Simulation summary

Experiment gives In2O3 (Ia-3) a band gap of 2.6 eV (298 K, indirect). According to HSE06@PBE, cubic In₂O₃ has a computed electronic band gap of 2.3 eV.
According to DFT-PBE, a sheet of MoSSe (+0.75% uniaxial strain in its plane, at right angles to a shortest lattice vector) has a computed minimum vertical band gap of 1.543 eV.
According to rigid-ion Morse (force field), Ba2ZrTiO6 in P4/mmm (+3.6% shear strain between [100] and [001]) has a ΔE vs. the undeformed cell of 5.700 meV/atom and a shear stress τ of 3.673 GPa.
At the DFT-PBE level, Cu₇InO₄ in P2/m (+3% biaxial (100) strain at constant perpendicular cell length) shows a half-trace of the in-plane stress tensor (compression negative) of 4.358 GPa.
At the DFT-HSE06 level, TiPbO₃ in Amm2 shows a computed minimum vertical band gap of 3.732 eV.
According to GFN1-xTB (tight binding), Ga₅P₄As in R3m has an average volume per atom of 23 Å3/atom.
According to DFT-PBEsol, Hg₂GaK in F-43m has a lowest zone-centre optic mode frequency (negative when imaginary) of 56.43 cm-1.
According to Stillinger-Weber (force field), CdHg₂SeTe₂ in I-4m2 has an average volume per atom of 32 Å3/atom.
According to DFT-r2SCAN, CuSn4 in Ccce (remark: doubtful) has an electronic density of states near the Fermi level (within about 0.2 eV) of 0.402 states/eV per atom.
According to PBEsol+U, a 2D sheet of NiI₂ (remark: not the ground state) has a conduction band minimum below the vacuum level of 4.4 eV.
At the SCAN level, AgCd2FeO4 in P2/m (remark: doubtful: it includes the strain energy of another functional's geometry) shows a formation energy per atom of -1.0 eV atom⁻¹.
At the DFT-PBEsol level, InSc₃N₄ in C2/c shows a formation energy per atom of -1.5 eV atom⁻¹.